Simulation summary

tetragonal MgMnPd6 (P4/mmm) | r2SCAN meta-GGA | EFG Vzz (Mg): 0.01 ×10²¹ V/m² | EFG Vzz (Mn): -0.22 ×10²¹ V/m² | EFG asymmetry parameter η at the Mn site: 0.00 | Mn quadrupolar coupling magnitude: 1.74 MHz | highest NQR transition frequency for Mn: 0.523 MHz